Computed values

manganese iron silicide MnFeSi2 (P21, monoclinic), (010) slab | PET-MAD | adsorption energy of whole NH3 by a learned potential, which relaxed the structures: -1.41 eV
barium magnesium telluride BaMgTe2 (Pnma, orthorhombic) | HSE06 | calculated band gap: 1.95 eV
lithium silver magnesium iodide LiAgMgI4 (I-4, tetragonal), (112) slab | r²SCAN | surface energy: 0.18 J/m2
CrGa2 intermetallic (P4/mmm, tetragonal), (100) slab | r²SCAN | surface energy: 0.97 J/m2
CeMg2Ni9 intermetallic (R-3m, rhombohedral) | r²SCAN | density: 7.58 g/cm³ | energy above competing phases: -4 meV/atom | cohesive energy: 4.34 eV/atom | states at Fermi level: 0.74 per eV per atom
HfTi3C4 (Cmmm) | r²SCAN | density: 7.14 g/cm³ | energy above competing phases: 42 meV/atom | cohesive energy: 7.32 eV/atom | states at Fermi level: 0.13 per eV per atom
Pd6AuZn intermetallic (C2/m, monoclinic) | r²SCAN | energy of formation: -0.21 eV/atom
niobium tin hydride Nb3SnH (Ama2, orthorhombic), (211) slab | r²SCAN | surface energy: 1.97 J/m2